Simulation summary

With r2SCAN meta-GGA, we obtain for an O atom (bonded to 4 In at 2.19 to 2.39 Å) in amorphous In-Zn oxide (In:Zn = 2:1) (defect-free, quenched sample 3) (remark: such values missed their lab check; a learned potential made the glass) a nuclear quadrupole coupling constant C_Q of ¹⁷O of -3.03 MHz and an asymmetry parameter η of the electric field gradient tensor of 0.79.